Simulation summary

Compound & Symmetry & Case & Theory & Remark & ²⁹Si a_iso [MHz] & Anisotropic ²⁹Si hyperfine constant b (A∥ = a + 2b) [MHz] \\
\hline
diamond cubic Si & - & Rh interstitial defect, charge +1, spin 1, about Td symmetry, nucleus: Si with 4 Si at 2.36 to 2.40 Å and 1 Rh at 2.75 Å, 2.75 Å from the atom with the most spin, mean of 6 alike & r2SCAN on HSE06 geometries & rough, as it's sensitive to the k-mesh; the isotropic part lacks core polarization & -3.47 & -2.40 \\
4H-SiC & P63mc, #186 & Mg substituting for Si complexed with Mg substituting for Si, 4H polytype, charge 0, spin 2, on the hexagonal site of Si and the quasi-cubic site of Si, about C1 symmetry, nucleus: Si with 4 C at 1.82 to 1.89 Å, 1.82 Å from the atom with the most spin & DD-PBE0 on HSE06 geometries & a state with opposed spins is lower; the ground state is unsure; the isotropic part lacks core polarization & 8.45 & -0.57 \\